r2SCAN+rVV10 gives Ca1 Nd2 Te4 (I4̄2d, No. 122) (remark: 4f moments left out) a magnetization M of 0.00 Bohr magnetons per atom.